Computed values

InGaZnO₄ in the amorphous state, O atom (bonded to 1 In, 1 Ga and 1 Zn; to 1 In, 1 Ga and 2 Zn without the defect; 3.23 Å from the defect) at an O vacancy with one H 2.7 Å away (charge -1; as H on metal; the missing O was bonded to 1 In and 2 Zn; the metals nearest to the vacant site are Zn at 1.2 Å, Zn at 1.8 Å, In at 2.3 Å, Ga at 2.9 Å and Ga at 2.9 Å); r2SCAN (remark: such values missed their lab check; a learned potential made the glass; metals trap two of the electrons, and in HSE06 such forms are almost never as stable as charge +1); ¹⁷O quadrupolar coupling constant C_Q 4.49 MHz; EFG asymmetry parameter η 0.23
amorphous oxide of In and Ga in the atomic ratio 1:5, O atom (bonded to 3 Ga at 1.86 to 1.94 Å) (the higher in coupling of 2 such), no defects, quench #7; r2SCAN (remark: such values missed their lab check; a learned potential made the glass); ¹⁷O quadrupolar coupling constant C_Q 5.31 MHz; EFG asymmetry parameter η 0.69
amorphous 1:3:6 indium-gallium-zinc oxide, O atom (of a hydroxyl; neighbours Zn at 1.98 Å (which has 4 O), Zn at 2.15 Å (5 O), In at 2.33 Å (6 O); H at 0.983 Å; 0.98 Å from the defect) at interstitial H (charge +1; as a hydroxyl; nearest metals Zn at 2.4 Å, Zn at 2.4 Å, Zn at 2.5 Å, In at 2.8 Å and Ga at 2.8 Å); r2SCAN (remark: such values missed their lab check; a learned potential made the glass; includes a lasting rearrangement of the glass); ¹⁷O quadrupolar coupling constant C_Q -5.10 MHz; EFG asymmetry parameter η 0.67
amorphous oxide of In and Zn in the atomic ratio 1:3, O atom (bonded to 4 Zn at 1.96 to 2.01 Å), no defects, quench #7; HSE06 on r2SCAN geometries (remark: such values missed their lab check; a learned potential made the glass); ¹⁷O quadrupolar coupling constant C_Q -1.50 MHz
amorphous oxide of In and Zn in the atomic ratio 2:1, O atom (bonded to 3 In and 1 Zn; 2.90 Å from the defect) at an O vacancy holding one H (charge -1; as H on metal; the missing O was bonded to 3 In and 1 Zn; nearest metals In at 1.9 Å, In at 2.1 Å, In at 2.6 Å, Zn at 2.7 Å and In at 2.9 Å); LAK on r2SCAN geometries (remark: such values missed their lab check; a learned potential made the glass; it may ionize in a larger cell; metals trap two of the electrons, and in HSE06 such forms are almost never as stable as charge +1; the sign means little, as η is near 1); ¹⁷O quadrupolar coupling constant C_Q 1.86 MHz
amorphous 1:2:1 indium-gallium-zinc oxide, O atom (bonded to 3 In and 1 Ga; to 3 In without the defect; 2.99 Å from the defect) at interstitial H (charge -1; as H on metal; nearest metals Zn at 1.6 Å, Ga at 1.8 Å, Ga at 2.6 Å, Ga at 3.2 Å and In at 3.2 Å); LAK on r2SCAN geometries (remark: such values missed their lab check; a learned potential made the glass; usually not the lowest form at this charge; includes a lasting rearrangement of the glass); ¹⁷O quadrupolar coupling constant C_Q 1.62 MHz
amorphous 1:3:2 indium-gallium-zinc oxide, O atom (bonded to 1 In and 3 Ga; to 1 In and 2 Ga without the defect; 3.54 Å from the defect) at an O vacancy holding two H (charge +2; as one H on metal and a hydroxyl; the missing O was bonded to 1 Ga and 3 Zn; nearest metals Zn at 1.8 Å, Zn at 1.9 Å, Ga at 2.2 Å, Zn at 2.9 Å and Ga at 3.3 Å); HSE06 on r2SCAN geometries (remark: such values missed their lab check; a learned potential made the glass); ¹⁷O quadrupolar coupling constant C_Q 1.83 MHz
amorphous 2:1:3 indium-gallium-zinc oxide, O atom (bonded to 4 In; 2.70 Å from the defect) at an O vacancy holding two H (charge 0; as two H on metals; the missing O was bonded to 2 In and 2 Zn; nearest metals In at 2.2 Å, In at 2.2 Å, Zn at 2.4 Å, Zn at 3.1 Å and Zn at 3.1 Å); LAK on r2SCAN geometries (remark: such values missed their lab check; a learned potential made the glass); ¹⁷O quadrupolar coupling constant C_Q 2.29 MHz